Formula  Space group  System  Method  Result  measured
hexagonal ordered W0.75Mo0.25Se2  P-6m2, no. 187  -  G0W0@r²SCAN  calculated QP gap at the G0W0 level 1.40 eV  -
cubic Sm1 Tl3  Pm-3m, no. 221  -  DFT (r2SCAN)  formation energy -0.37 eV/atom  formation enthalpy = -37.91 kcal/mol (AuCu3 type, 298 K, DTA)
Rb2MgMoO2(PO4)2  P1  -  DFT (r2SCAN)  formation energy -2.50 eV/atom  -
monoclinic Gd5 Te7  C2/m, no. 12  interstitial H (H_i)  DFT (r2SCAN)  interstitial hydrogen binding energy -0.10 eV; volume occupied by a single inserted H atom 6.7 Å³; change in total cell magnetisation on addition of one hydrogen atom 0.03 μB  -
trigonal Bi4 Sb2 Se3  P-3m1, no. 164  -  HSE06+D3  calculated lowest direct bandgap 0.76 eV; bandgap calculated with spin–orbit coupling (SOC) 0.00 eV; mass per unit volume 8.57 g cm⁻³; ΔE vs. competing phases 57 meV per atom  -
trigonal O9 Sc4 Y2  P-3c1, no. 165  -  DFT (r2SCAN)  formation energy -3.81 eV/atom  -
BaMgO2  P4/mmm  -  hybrid DFT (HSE06)  calculated electronic band gap 1.45 eV  -
Sn2Te3O8  Cmcm  -  hybrid DFT (HSE06)  calculated electronic band gap 3.40 eV  -